Computed values

crystal & system & functional & remark & result \\
\hline
gaseous InMe2(CH2Ph) & name: (benzyl)dimethylindium & ωB97X-D3(BJ) & - & Hirshfeld charge on the In atom 0.58 e; Hirshfeld charge on each methyl ligand -0.19 e; Hirshfeld charge on the benzyl ligand -0.20 e \\
gaseous InMe(NHtBu) & name: (tert-butylamido)(methyl)indium & ωB97X-D3(BJ) & - & Hirshfeld charge on the In atom 0.37 e; Hirshfeld charge on the methyl ligand -0.16 e; Hirshfeld charge on the tert-butylamido ligand -0.21 e; Hirshfeld spin population on the In atom 0.72; Hirshfeld spin population on the methyl ligand 0.19; Hirshfeld spin population on the tert-butylamido ligand 0.08 \\
gaseous InCl3(AsH3)⁺ & doublet, in loosely held pieces, cation of: (arsine)trichloroindium & ωB97X-D3(BJ) & DFT may falsely share the charge between the ion's pieces & Hirshfeld charge on the In atom 0.74 e; least positive Hirshfeld charge on one Cl atom -0.15 e; most positive Hirshfeld charge on one Cl atom -0.09 e; Hirshfeld spin population on the In atom 0.01; lowest Hirshfeld spin population on one Cl atom 0.00; highest Hirshfeld spin population on one Cl atom 0.23 \\
gaseous InHMe2⁻ & doublet, anion of: hydridodimethylindium & ωB97X-D3(BJ) & - & Hirshfeld charge on the In atom -0.02 e; Hirshfeld charge on the lone H on the central In -0.24 e; Hirshfeld charge on each methyl ligand -0.37 e; Hirshfeld spin population on the In atom 0.77; Hirshfeld spin population on the lone H on the central In 0.06; Hirshfeld spin population on each methyl ligand 0.09 \\
gaseous InMe2Cl⁺ & doublet, cation of: chlorodimethylindium & ωB97X-D3(BJ) & - & Hirshfeld charge on the In atom 0.82 e; least positive Hirshfeld charge on one methyl ligand 0.06 e; most positive Hirshfeld charge on one methyl ligand 0.24 e; Hirshfeld charge on the Cl atom -0.12 e; Hirshfeld spin population on the In atom 0.13; lowest Hirshfeld spin population on one methyl ligand 0.09 \\
gaseous InO⁺ & triplet, in loosely held pieces, cation of: indium monoxide & ωB97X-D3(BJ) & - & Hirshfeld charge on the In atom 0.88 e; Hirshfeld charge on the O atom 0.12 e; Hirshfeld spin population on the In atom 0.01; Hirshfeld spin population on the O atom 1.99 \\
gaseous InMe(OSiH3)⁺ & singlet, cation of: methyl(siloxo)indium & ωB97X-D3(BJ) & - & Hirshfeld charge on the In atom 1.05 e; Hirshfeld charge on the methyl ligand 0.10 e; Hirshfeld charge on the siloxo ligand -0.14 e \\
gaseous InPhCl2⁻ & doublet, anion of: dichloro(phenyl)indium & ωB97X-D3(BJ) & - & Hirshfeld charge on the In atom 0.24 e; Hirshfeld charge on the phenyl ligand -0.38 e; Hirshfeld charge on each Cl atom -0.43 e; Hirshfeld spin population on the In atom 0.70; Hirshfeld spin population on the phenyl ligand 0.15; Hirshfeld spin population on each Cl atom 0.08 \\
gaseous InMe2(dmp)⁻ & doublet, rearranged, anion of: (3-dimethylaminopropyl)dimethylindium (DADI) & ωB97X-D3(BJ) & the ion is at best metastable & Hirshfeld charge on the In atom 0.10 e; Hirshfeld spin population on the In atom 0.74 \\
gaseous InCl3(CO)⁺ & doublet, cation of: carbonyltrichloroindium & ωB97X-D3(BJ) & - & Hirshfeld charge on the In atom 0.73 e; least positive Hirshfeld charge on one Cl atom -0.10 e; most positive Hirshfeld charge on one Cl atom 0.05 e; Hirshfeld charge on the carbonyl ligand 0.26 e; Hirshfeld spin population on the In atom 0.01; lowest Hirshfeld spin population on one Cl atom 0.00 \\
gaseous InMe2(O2CH) & name: (formato)dimethylindium & ωB97X-D3(BJ) & - & Hirshfeld charge on the In atom 0.65 e; Hirshfeld charge on each methyl ligand -0.15 e; Hirshfeld charge on the formato ligand -0.35 e \\
gaseous InF2(OH) & name: difluoro(hydroxo)indium & ωB97X-D3(BJ) & - & Hirshfeld charge on the In atom 0.93 e; least positive Hirshfeld charge on one F atom -0.35 e; most positive Hirshfeld charge on one F atom -0.34 e; Hirshfeld charge on the hydroxo ligand -0.24 e \\
gaseous In(vinyl)2⁺ & singlet, cation of: divinylindium & ωB97X-D3(BJ) & - & Hirshfeld charge on the In atom 0.93 e; Hirshfeld charge on each vinyl ligand 0.03 e \\
gaseous InCl2(OCH2CF3)⁺ & doublet, cation of: dichloro(2,2,2-trifluoroethoxo)indium & ωB97X-D3(BJ) & - & Hirshfeld charge on the In atom 0.78 e; Hirshfeld charge on each Cl atom -0.10 e; Hirshfeld charge on the 2,2,2-trifluoroethoxo ligand 0.42 e; Hirshfeld spin population on the In atom 0.01; Hirshfeld spin population on each Cl atom 0.01; Hirshfeld spin population on the 2,2,2-trifluoroethoxo ligand 0.98 \\
gaseous In(NHMe)3⁺ & doublet, cation of: tris(methylamido)indium & ωB97X-D3(BJ) & - & Hirshfeld charge on the In atom 0.81 e; least positive Hirshfeld charge on one methylamido ligand -0.08 e; most positive Hirshfeld charge on one methylamido ligand 0.36 e; Hirshfeld spin population on the In atom 0.02; lowest Hirshfeld spin population on one methylamido ligand 0.01; highest Hirshfeld spin population on one methylamido ligand 0.96 \\
gaseous InCl2(StBu)⁺ & doublet, cation of: (tert-butanethiolato)dichloroindium & ωB97X-D3(BJ) & - & Hirshfeld charge on the In atom 0.68 e; Hirshfeld charge on each Cl atom -0.14 e; Hirshfeld charge on the tert-butanethiolato ligand 0.60 e; Hirshfeld spin population on the In atom 0.03; Hirshfeld spin population on each Cl atom 0.00; Hirshfeld spin population on the tert-butanethiolato ligand 0.96 \\
gaseous InF(NH2)2 & name: diamidofluoroindium & ωB97X-D3(BJ) & - & Hirshfeld charge on the In atom 0.77 e; Hirshfeld charge on the F atom -0.39 e; Hirshfeld charge on each amido ligand -0.19 e \\
gaseous InHBr2⁻ & doublet, anion of: dibromohydridoindium & ωB97X-D3(BJ) & - & Hirshfeld charge on the In atom 0.08 e; Hirshfeld charge on the H atom -0.19 e; Hirshfeld charge on each Br atom -0.45 e; Hirshfeld spin population on the In atom 0.70; Hirshfeld spin population on the H atom 0.13; Hirshfeld spin population on each Br atom 0.09 \\
gaseous InMe(nPr)⁺ & singlet, cation of: methyl(propyl)indium & ωB97X-D3(BJ) & - & Hirshfeld charge on the In atom 0.88 e; Hirshfeld charge on the methyl ligand 0.01 e; Hirshfeld charge on the propyl ligand 0.11 e \\
gaseous In(vinyl)⁻ & doublet, anion of: vinylindium & ωB97X-D3(BJ) & - & Hirshfeld charge on the In atom -0.50 e; Hirshfeld charge on the vinyl ligand -0.50 e; Hirshfeld spin population on the In atom 0.89; Hirshfeld spin population on the vinyl ligand 0.11 \\
gaseous In(OEt)⁺ & doublet, cation of: ethoxoindium & ωB97X-D3(BJ) & - & Hirshfeld charge on the In atom 0.76 e; Hirshfeld charge on the ethoxo ligand 0.24 e; Hirshfeld spin population on the In atom 0.01; Hirshfeld spin population on the ethoxo ligand 0.99 \\
gaseous InH & name: indium monohydride & ωB97X-D3(BJ) & - & Hirshfeld charge on the In atom 0.23 e; Hirshfeld charge on the H atom -0.23 e \\
gaseous InMeCl2⁻ & doublet, anion of: dichloro(methyl)indium & ωB97X-D3(BJ) & - & Hirshfeld charge on the In atom 0.19 e; Hirshfeld charge on the methyl ligand -0.28 e; Hirshfeld charge on each Cl atom -0.46 e; Hirshfeld spin population on the In atom 0.69; Hirshfeld spin population on the methyl ligand 0.17; Hirshfeld spin population on each Cl atom 0.07 \\
gaseous InPhCl2 & name: dichloro(phenyl)indium & ωB97X-D3(BJ) & - & Hirshfeld charge on the In atom 0.62 e; Hirshfeld charge on the phenyl ligand -0.07 e; Hirshfeld charge on each Cl atom -0.27 e \\
gaseous InMe2(CH2SiMe3)⁺ & doublet, cation of: dimethyl(trimethylsilylmethyl)indium & ωB97X-D3(BJ) & - & Hirshfeld charge on the In atom 0.71 e; Hirshfeld charge on each methyl ligand -0.04 e; Hirshfeld charge on the trimethylsilylmethyl ligand 0.38 e; Hirshfeld spin population on the In atom 0.13; Hirshfeld spin population on each methyl ligand 0.04; Hirshfeld spin population on the trimethylsilylmethyl ligand 0.79 \\
gaseous InF2(OH)⁺ & doublet, cation of: difluoro(hydroxo)indium & ωB97X-D3(BJ) & - & Hirshfeld charge on the In atom 1.18 e; Hirshfeld charge on each F atom -0.24 e; Hirshfeld charge on the hydroxo ligand 0.29 e; Hirshfeld spin population on the In atom 0.02; Hirshfeld spin population on each F atom 0.00; Hirshfeld spin population on the hydroxo ligand 0.98 \\
gaseous InBr3(NHMe2)⁺ & doublet, in loosely held pieces, cation of: tribromo(dimethylamine)indium & ωB97X-D3(BJ) & - & Hirshfeld charge on the In atom 0.59 e; least positive Hirshfeld charge on one Br atom -0.17 e; most positive Hirshfeld charge on one Br atom -0.09 e; Hirshfeld spin population on the In atom 0.00; lowest Hirshfeld spin population on one Br atom 0.00; highest Hirshfeld spin population on one Br atom 0.02 \\
gaseous InMe(Me-amd)⁺ & singlet, cation of: (N,N'-dimethylacetamidinato)(methyl)indium & ωB97X-D3(BJ) & - & Hirshfeld charge on the In atom 0.86 e; Hirshfeld charge on the methyl ligand 0.00 e; Hirshfeld charge on the N,N'-dimethylacetamidinato ligand 0.14 e \\
gaseous InCl2(NEtMe)⁺ & doublet, cation of: dichloro(ethylmethylamido)indium & ωB97X-D3(BJ) & the ion is at best metastable & Hirshfeld charge on the In atom 0.74 e; Hirshfeld charge on each Cl atom -0.14 e; Hirshfeld charge on the ethylmethylamido ligand 0.55 e; Hirshfeld spin population on the In atom 0.02; Hirshfeld spin population on each Cl atom 0.00; Hirshfeld spin population on the ethylmethylamido ligand 0.98 \\
gaseous In(NMe2)⁻ & doublet, anion of: (dimethylamido)indium & ωB97X-D3(BJ) & more diffuse functions might bind the anion more & Hirshfeld charge on the In atom -0.45 e; Hirshfeld charge on the dimethylamido ligand -0.55 e; Hirshfeld spin population on the In atom 0.87; Hirshfeld spin population on the dimethylamido ligand 0.12 \\
gaseous InS⁺ & triplet, cation of: indium monosulfide & ωB97X-D3(BJ) & - & Hirshfeld charge on the In atom 0.75 e; Hirshfeld charge on the S atom 0.25 e; Hirshfeld spin population on the In atom 0.04; Hirshfeld spin population on the S atom 1.97 \\
gaseous InHBr⁺ & singlet, cation of: bromohydridoindium & ωB97X-D3(BJ) & - & Hirshfeld charge on the In atom 0.96 e; Hirshfeld charge on the H atom 0.01 e; Hirshfeld charge on the Br atom 0.03 e \\